Simulation summary

formula, space group, case, functional, remark, result
HfMgZn2, "Fm-3m, no. 225", -, HSE06 hybrid DFT, -, mean density of states in a window of roughly ±0.2 eV centred on EF 0.250 states/eV per atom; average band velocity magnitude at EF 7.048 10⁵ m/s; Hill shear modulus 51.99 GPa; VRH Young's modulus 129.8 GPa; C11 131.5 GPa; C12 63.21 GPa
Pt2S2Te4Zr, "P3m1, no. 156", -, r2SCAN meta-GGA, -, mean density of states in a window of roughly ±0.2 eV centred on EF 0.383 states/eV per atom
C2Hf4InSe, "P-6m2, no. 187", -, HSE06 hybrid DFT, -, mean density of states in a window of roughly ±0.2 eV centred on EF 0.135 states/eV per atom
AlHg4, "Immm, no. 71", -, DFT (PBEsol), -, mean density of states in a window of roughly ±0.2 eV centred on EF 0.322 states/eV per atom
ordered ZnZr0.5Ti0.5, "P4mm, no. 99", fixed Mg2ZrTi cell, r²SCAN+rVV10, -, mean density of states in a window of roughly ±0.2 eV centred on EF 0.701 states/eV per atom; average band velocity magnitude at EF 3.845 10⁵ m/s
MgSnSbBi, R3m, -, MVS, -, mean density of states in a window of roughly ±0.2 eV centred on EF 0.076 states/eV per atom
ordered Zr2Ge0.5Si0.5, "I422, no. 97", -, SCAN+rVV10, -, mean density of states in a window of roughly ±0.2 eV centred on EF 0.458 states/eV per atom
PdTa, "P4/mmm, no. 123", -, AM05, -, mean density of states in a window of roughly ±0.2 eV centred on EF 0.743 states/eV per atom; average band velocity magnitude at EF 5.431 10⁵ m/s
N3Ti4, "Cmmm, no. 65", uniaxial strain ε = -2.25% along [010], HSE06 hybrid DFT, -, mean density of states in a window of roughly ±0.2 eV centred on EF 0.369 states/eV per atom; strain energy 5.273 meV atom⁻¹; uniaxial stress σ (positive in tension) -7.353 GPa
BiO2Y2, "I4/mmm, no. 139", uniaxial strain ε = +1.5% along [100], r²SCAN+SOC, -, mean density of states in a window of roughly ±0.2 eV centred on EF 0.129 states/eV per atom; uniaxial stress σ (positive in tension) 0.959 GPa
NbSbZr, "I4/mmm, no. 139", under biaxial strain of -1% in the (100) plane, HSE06 hybrid DFT, -, mean density of states in a window of roughly ±0.2 eV centred on EF 0.428 states/eV per atom; strain energy 1.431 meV atom⁻¹; direction-averaged in-plane stress σip (positive for tension) -1.138 GPa
AsPtTe, "Pmn2_1, no. 31", -, HISS, -, mean density of states in a window of roughly ±0.2 eV centred on EF 0.420 states/eV per atom
BCo2GeLu, "I4mm, no. 107", fixed LaCo2BGe cell, r2SCAN meta-GGA, -, mean density of states in a window of roughly ±0.2 eV centred on EF 0.513 states/eV per atom; direction-averaged Drude plasma frequency 3.641 eV; Drude plasma frequency for light polarized in the basal plane 3.273 eV; unscreened plasma frequency along c 4.284 eV; direction-averaged resistivity scaling figure of merit (ρ0λ) 14.86 10⁻¹⁶ Ω m²; basal-plane resistivity scaling figure of merit (ρ0λ) 18.95 10⁻¹⁶ Ω m²
ZrNbGe2Sb2, P4mm, -2% biaxial strain in the (001) plane, rev-vdW-DF2, -, mean density of states in a window of roughly ±0.2 eV centred on EF 0.296 states/eV per atom; strain energy 11.64 meV atom⁻¹; direction-averaged in-plane stress σip (positive for tension) -4.678 GPa
GaNi4Ti, "Cmmm, no. 65", -, BEEF-vdW, -, mean density of states in a window of roughly ±0.2 eV centred on EF 0.887 states/eV per atom
MgAuSn, F-43m, on the lattice of MgCuSn, AM05+SOC, -, mean density of states in a window of roughly ±0.2 eV centred on EF 0.307 states/eV per atom; average band velocity magnitude at EF 10.19 10⁵ m/s
Al3CaGe2La2Pt, "Amm2, no. 38", -, HSE06 hybrid DFT, -, mean density of states in a window of roughly ±0.2 eV centred on EF 0.363 states/eV per atom
HfTi5C3, P31m, -, SG4, -, mean density of states in a window of roughly ±0.2 eV centred on EF 0.726 states/eV per atom
Ca2ScN3, Immm, -, MS1, "doubtful: a missing or small moment may come from starting with too little spin, or none", mean density of states in a window of roughly ±0.2 eV centred on EF 0.980 states/eV per atom
TaAlPt3, Cmcm, -, OFR2, -, mean density of states in a window of roughly ±0.2 eV centred on EF 0.332 states/eV per atom
NbAl, Cmmm, -, r2SCAN meta-GGA, -, mean density of states in a window of roughly ±0.2 eV centred on EF 0.404 states/eV per atom; average band velocity magnitude at EF 5.956 10⁵ m/s; Hill shear modulus 73.05 GPa; VRH Young's modulus 189.3 GPa; Poisson's ratio (Voigt–Reuss–Hill average) 0.295; vL (polycrystal) 6.487 km s⁻¹
CaZnSi2, R-3m, on the lattice of CaZnGa2, DFT-LDA, -, mean density of states in a window of roughly ±0.2 eV centred on EF 0.389 states/eV per atom; average band velocity magnitude at EF 6.731 10⁵ m/s
Cd4SnTe5, "I4/mmm, no. 139", -, DFT-LDA, -, mean density of states in a window of roughly ±0.2 eV centred on EF 0.327 states/eV per atom
BaGeSb, P-6m2, -, r²SCAN-L, doubtful, mean density of states in a window of roughly ±0.2 eV centred on EF 0.457 states/eV per atom; average band velocity magnitude at EF 6.291 10⁵ m/s